Calculated properties

[rev-vdW-DF2] SiH3CH3_ad on the Si termination of tetragonal WSi2(112) already bearing F adatoms at an areal density of 16.9 nm⁻², lateral cell area: 1.24 nm² (remark: the surface itself rearranges; the layer rearranges into a lower form than its reference; the layer has a lower arrangement that the search missed; may include a further rebuilding of the surface): d_C–H of the adsorbed species = 1.10 angstrom, d_C–Si of the adsorbed species = 1.87 angstrom, longest Si–H bond in the adsorbed species = 1.50 angstrom
[r2SCAN on HSE06 geometries] zinc-blende GaAs [F-43m], C on As's site next to a vacancy of As, charge -1, spin 1/2, about C1 symmetry, nucleus: As with 4 Ga at 2.44 to 2.49 Å, 2.49 Å from the atom with the most spin (remark: this charge is never the stable one): ⁷⁵As nuclear quadrupole coupling constant = 24.2 MHz, spin density integrated over the atom's Voronoi cell = 0.056 electrons
[HISS] an O vacancy with added F near the interface of Al2SiO5 on GaN(0001), 1.1 Å into the amorphous Al2SiO5 from interface 2, the N face, (000-1), of GaN against Al2SiO5 (remark: one site in one model; a lower structure may be missing; not checked against measurements): final-minus-initial energy of the passivation reaction, exchanging atoms with molecular F2, at E_F = E_v + E_g/2 of GaN = -4.81 eV, passivation energy E_pass (HF in, 1/2 H2 out, negative = exothermic) at midgap Fermi level of GaN = -1.77 eV
[r²SCAN] C [Fd-3m], O substituting for C at an undissociated 60° dislocation, Burgers vector 1/2⟨110⟩, line along ⟨110⟩, glide plane (111), core structure: glide set, with a 5/7 ring and its core atoms paired along the line, one defect per 10.1 Å of line: shortest bond length of O at the dislocation core in the 0 charge state = 1.37 angstrom, Löwdin Q(O), core site, charge state 0 = -0.29 e, distance r from the core center, most stable site, charge state 0 = 1.3 angstrom, excess Voronoi volume, in the undecorated dislocation core, of the lowest-energy site for defect charge 0 = 7.3 %
[HSE06-D3(BJ)//r2SCAN+rVV10] Ge(111):Cl (1 Cl per top Ge), etch step F(g) → F (on the site's own Ge), with none of the surface's bonds parted (the first reaction of F• near the Ge-Ge back bond of (*Ge)3GeCl), 1.25 nm² slab model (remark: a state is metallic, and so sensitive to the k-mesh; its electronic state is in doubt; its k-points omit Γ, so the gap may be too wide): calculated bandgap of the thin slab with surface states in the adsorbed-product configuration = 0.00 eV
[PBEsol ΔSCF on r2SCAN+rVV10 geometries] silicon (100) surface (2×1) whose dimers each carry one hydrogen atom and one OH group, with all the groups on the same side of the row, C atom (in a molecule with no bond to the surface; bonded to 3 H and C; one of 2 alike) of intact adsorbed iPrOH, adsorbate coverage of 0.85 per nm² (remark: not checked against measurements; the surface is metastable, as it has a lower form): core-level C 1s binding-energy shift relative to C bonded to 3 H and C in gaseous iPrOH, a mean over 2 such atoms = -1.31 eV
[r2SCAN on HSE06 geometries] ordered Hf0.5Zr0.5O2 [Pc], F_O–Ti_Hf center, polar orthorhombic phase, Hf and Zr in alternate (001) planes, charge -1, spin 1, on the O site with 2 Hf and 1 Zr at a mean 2.11 Å, about C1 symmetry, nucleus: Hf with 7 O at 2.06 to 2.22 Å, 3.38 Å from the atom with the most spin: spin density integrated over the atom's Voronoi cell = 0.012 electrons
[r2SCAN+rVV10] clean Co(0001) surface, band of the symmetric Co-Cl stretch of Cl bonded to three Co (mixed with the motion of the slab's own bonds; one mode per cell) at the reacting site after the step MoO2Cl2 → MoO2Cl* + Cl*, A_cell = 0.8 nm² (remark: such values missed their lab check in r2SCAN+rVV10; the product may have lower forms): harmonic frequency ω = 313 cm^-1
[HSE06] hexagonal BN, C_B–Si_B center, at the measured lattice, charge +1, spin 1/2, about C1 symmetry, nucleus: N with 2 B at 1.43 to 1.44 Å and 1 Si at 1.68 Å, 1.68 Å from the atom with the most spin: isotropic ¹⁴N hfcc = 18.1 MHz, ¹⁴N anisotropic hyperfine constant b (A∥ = a + 2b) = 3.84 MHz, ¹⁴N nuclear quadrupole coupling constant = -1.30 MHz, nuclear quadrupole coupling asymmetry η = 0.23, spin density integrated over the atom's Voronoi cell = 0.069 electrons, spin-up minus spin-down s occupation in the atom's PAW sphere = 0.007 electrons
[ωB97M-V/SMD//B3LYP-D4] second saddle point on the aqueous OH⁻ cleavage path of the Si-Si bond of SiF3-Si(OH)3 (cluster model of silicon), 3 further explicit waters, etchant at 1 mol/L, associative path; at this point: Si-Si breaks and H transfer: WBI(Si–Si_leaving) = 0.18, IAO atomic charge at the Si centre = 2.04 e, q_IAO(leaving Si) = 0.94 e
[HSE06 on r2SCAN+rVV10 geometries] polar orthorhombic (Pca21) ZrO2 with Nd on 6.25% of the cation sites and compensating vacancies on 1.56% of the O sites, (001) film at -2% biaxial strain, one quasi-random Zr30Nd2O63 cell (remark: not checked against measurements; 4f levels left out): calculated band gap (counting any defect levels) = 4.88 eV
[HSE06] ordered Mg0.25Zn0.75Se [P-43m], Ga_Zn, alloy with ordered site occupancies (remark: a further charge may be stable; this method missed its lab check): max. stable charge state q = 1 e, minimum stable charge state = 0.00 e
[HSE06] a regular Si-Si bond with added F near the interface of SiO2 on Si0.5Ge0.5(001) strained to Si, 1.6 Å into the Si0.5Ge0.5 from interface 1 (remark: one site in one model; its depth differs with its charge): integrated spin density in charge state -1 = 0.00 μB, minimum bond length at the F atom (F–Si bond), charge state -1 = 1.677 angstrom, Q(F) from IAO analysis, charge state -1 = -0.58 e
[G0W0@ωB97X-D3(BJ)//ωB97X-D3(BJ)] gaseous Mo(CO)5(thf), name: pentacarbonyl(tetrahydrofuran)molybdenum (remark: not checked against measurements): IE of occupied level 1, numbered from the top with degenerate levels merged = 7.3 eV, IE of occupied level 2, numbered from the top with degenerate levels merged = 7.7 eV, IE of occupied level 3, numbered from the top with degenerate levels merged = 11.2 eV, IE of occupied level 4, numbered from the top with degenerate levels merged = 12.9 eV, IE of occupied level 5, numbered from the top with degenerate levels merged = 13.1 eV, IE of occupied level 6, numbered from the top with degenerate levels merged = 13.2 eV
[HSE06 (partly with r2SCAN force constants) + T-matrix and Boltzmann transport] 4H-SiC, W_C, 4H, W on the C(h) site, off-center (interstitial–vacancy-like), q = +3, 1 unpaired electron, 1×10²⁰ cm⁻³, no free-carrier scattering, T = 300 K, RTA (remark: the same calculation in r2SCAN missed its lab check on dopants that give free carriers; the defect's scattering is probably a little low; leaves out scattering by the defect's spin or reorientation; from a small supercell, whose images affect the defect strongly): phonon frequency at 50% thermal conductivity accumulation = 2.1 THz, phonon mean free path Λ corresponding to a normalized cumulative thermal conductivity of 50% = 650 nm
[optB88-vdW//rev-vdW-DF2] CH2C(O)CHC(CH)O* + O* → CHC(O)CHC(CH)O* + OH* on Ir(100) (remark: the same calculation in rev-vdW-DF2 missed its lab check): barrier height from the separately adsorbed reactants = 1.23 eV
[r2SCAN on r2SCAN+rVV10 geometries] clean (110)-oriented RuAl surface, surface Ru atom (bonded to 6 Al and 4 Ru, and to Mg of the adsorbate; level with the adsorbate-free surface's top heavy atom; one of 2 alike) beside intact adsorbed MgCp2, adsorbate coverage of 1.00 per nm² (remark: partly dissociated, with a bond stretched by over 18%; at best metastable, as a reacted form is lower): Ru Bader charge (ground state) = -2.09 e, final-state Bader charge of Ru, including the core-hole charge = -1.88 e
[r2SCAN+rVV10] SiOₓ glass (x = 1.75, simulated as Si40O70), reaction Si-Si + NH3 → Si-NH2 + H-Si of one molecule with one Si-Si bond, at one 2.37 Å bond picked for a low transition state, with the attacked Si bonded to 3 O and 1 Si, and the leaving Si to 3 O and 1 Si at angles of 107°, 110° and 112° to the bond, before the molecule comes (remark: the glass is a bond-switching model): Bader charge on Si at the site of attack = 2.45 e, partial charge (Bader) on the leaving Si = 2.54 e
[r2SCAN on HSE06 geometries] wurtzite ZnO [P63mc], Li on Zn's site next to Mg on Zn's site, charge 0, spin 1/2, about Cs symmetry, nucleus: O with 1 Li at 1.88 Å and 3 Zn at 1.94 to 1.95 Å, 3.41 Å from the atom with the most spin, mean of 2 alike: C_Q(¹⁷O) = 2.88 MHz, spin density integrated over the atom's Voronoi cell = 0.025 electrons
[rev-vdW-DF2] N adsorbed on Ru(10-10), N coverage 4.3 atoms/nm² (3 per cell), most weakly bound adatom at its most stable site, the rest staying adsorbed: ν_min(N) (lowest of 3 modes, fixed host) = 393 cm^-1, vibrational wavenumber of N in the frozen host (intermediate mode of three) = 455 cm^-1, frequency ν of the stiffest of the three localized N modes with the host held fixed = 570 cm^-1
[r2SCAN+rVV10] Q³ α-cristobalite SiO2(101) surface (4.9 SiOH nm⁻²), band of the O-H stretch of weakly hydrogen-bonded OH bonded to Si (the higher in wavenumber of 2 such; one mode per cell) at the reacting site before the step Hf-O-H* + AlMe3 → Hf-O-AlMe2* + CH4 (earlier: HfCl4 binds at O-H and loses Cl as HCl, then H2O replaces the grafted group's Cl with OH, releasing HCl (three times)), A_cell = 1.6 nm²: d_avg of the bonds involved in the stretching mode = 0.964 angstrom, Cartesian interatomic force constant along the bond = 49.1 eV/Å², d_HB(H···O) = 2.57 angstrom
[LAK with a full core hole on r2SCAN geometries] low-density a-InGaZnO4 model with ρ = 4.75 g·cm⁻³, O atom (neighbours Ga at 1.83 Å (which has 4 O), Zn at 1.90 Å (3 O), In at 2.10 Å (5 O); 2.88 Å from the defect) at an O vacancy (charge +2; the missing O was bonded to 2 Ga and 1 Zn; nearest metals Ga at 2.5 Å, Ga at 2.9 Å, Zn at 3.0 Å, Ga at 3.6 Å and In at 3.8 Å), broadening = 1 eV, energy calibrated to expt. ZnO peak (remark: not checked against measurements; a learned potential made the glass): maximum cross-section σ_max of the 1st of 4 O K-edge absorption peaks = 1.43 Mb, cross section at the 2nd of 4 maxima in the O K-edge NEXAFS = 0.58 Mb, oxygen K-edge X-ray absorption cross section at peak 3 of 4 = 0.41 Mb, oxygen K-edge X-ray absorption cross section at peak 4 of 4 = 0.39 Mb
[RPBE on r2SCAN+rVV10 geometries] shorted capacitor of wurtzite Al0.67Sc0.33N (0001) on W(110) and under Al(111), 8 cation planes thick, ordered alloy with zigzag chains of the rarer cation, bcc W and fcc Al strained to fit the film, abrupt single-domain model (remark: not checked against measurements; an electrode reconstructed): difference in average electron barrier height of the two interfaces (polarization up minus down) = -0.23 eV, energy asymmetry between the polar states, E(P_up) − E(P_down) = 0.48 J/m²
[PBE0-D3(BJ)//ωB97X-D3(BJ)] gas-phase protolysis Ru(CH2CHCH2)2(cod) + HCl → Ru(CH2CHCH2)(cod)Cl + CH3CHCH2, cod: 1,5-cyclooctadiene (remark: the same calculation in ωB97M-V missed its lab check on activation energies): enthalpy change at 298 K from the separated reactants to the singlet activated complex of step 1 of 2 = 46.3 kJ/mol
[r2SCAN+rVV10] Si3N4 (amorphous, surface NH2: 4.3 nm⁻², surface NH: 4.3 nm⁻²), etch step (*N)2(*NH)SiF + H2O(g) → (*N)2SiF(OH)···*NH2 (H2O adding across the Si-N back bond (to *NH)), initial d(Si–F) = 1.61 Å and d(Si–N) = 1.70, 1.78, 1.82 Å at the reacting Si, cell area 1.16 nm² (remark: one patch of a glass that a learned potential made; one site of one small amorphous model; the surface is metastable, as it has a lower form): slab HOMO energy vs. vacuum before the reaction step = -4.74 eV, slab LUMO energy vs. vacuum before the reaction step = -0.89 eV, outward dipole moment of the cell at the TS relative to the unreacted surface = 0.07 e Å, charge q on the reacting Si at the TS geometry by Hirshfeld partitioning = 0.54 e
[HSE06] Cu2O [Pn-3m], Mg_Cu, total magnetic moment 0 μB for q = +1 and 1 μB for q = 0 (remark: it has rearranged away from the named sites; such barriers missed their lab check, and real ones can be far lower): Marcus-theory energy barrier to electron capture, initial charge +1 = 0.22 eV, classical hole capture barrier at charge 0 from the configuration coordinate diagram = 2.19 eV
[r²SCAN] GaN [P63mc], substitutional S on the N site at a perfect basal ⟨a⟩ screw dislocation, Burgers vector 1/3⟨11-20⟩, line along ⟨11-20⟩, core structure: shuffle set, in the middle of a six-membered ring, one defect per 12.7 Å of line (remark: this method missed its lab check in Si): binding energy to the dislocation in charge state +1 (positive = attractive) = 0.93 eV
[ωB97M-V//r2SCAN+rVV10] clean InP (110), neutral Bi atom on P's site, lateral cell area of 1.47 nm² (remark: r2SCAN+rVV10 missed its lab check): surface segregation energy from the 6th atomic layer, negative if favorable = -1.05 eV, subsurface segregation energy from layer 6 to layer 2, negative if favored = -0.11 eV, energy change on moving the atom from the sixth layer to the third layer = -0.17 eV, segregation energy from the sixth to the fourth atomic layer, negative if favourable = -0.02 eV
[LAK on r2SCAN geometries] amorphous phase of In-Ga-Zn-O with 3:2:1 cation stoichiometry, O atom (neighbours Ga at 1.85 Å (which has 4 O), In at 2.07 Å (4 O), In at 2.22 Å (5 O); 2.97 Å from the defect) at an O vacancy holding one H (charge 0; as H on metal; the missing O was bonded to 4 In; nearest metals In at 2.1 Å, In at 2.1 Å, In at 2.1 Å, In at 2.6 Å and In at 2.9 Å) (remark: a learned potential made the glass; it may ionize in a larger cell; this form is never the stable one in HSE06): s-like net spin within the atom's PAW radius = 0.002 electrons, p component of the local spin magnetization in the PAW sphere = 0.049 electrons
[HSE06] baddeleyite (ZrO2), La_Zr–F_i center, most stable configuration of each charge state (remark: not checked against measurements): ΔV_rel (q = -2, E_F = E_V) = 15.0 Å3, charge-state -2 relaxation volume, Fermi level pinned to the conduction band edge = 16.1 Å3, change in formation energy per unit tensile biaxial strain in the (001) plane for charge state -2 with the Fermi level at the valence band maximum = -273 meV/%, formation energy strain slope, uniaxial tension ∥ [100], q = -2, E_F − E_VBM = 0 = -105 meV/%
[r²SCAN] nitrogen on the oxygen site near the interface of a-HfO2 on a-InGaZn4O7, a-HfO2 side, 0.7 Å from interface 2, site with 3 Hf nearest neighbors (remark: one site in one model; shallow levels aren't counted; the defect moves or rebonds away from this site; includes a wider rearrangement of the stack; a more oxidized form may be more stable; its depth differs with its charge): stable charge state q at E_F = E_V (amorphous InGaZn4O7) = 5 e, stable charge state with the Fermi level at the conduction band minimum of a-InGaZn4O7 = 4 e
[HISS] monoclinic HfO2, Si_Hf–Si_Hf center, total magnetic moment 0 μB for q = 0 and 1 μB for q = -1 (remark: one charge is never the lowest (negative U); this method missed its lab check): charge-state transition level (0/−) referenced to the VBM = 5.50 eV, charge-state transition level (0/−) under the CBM = 1.08 eV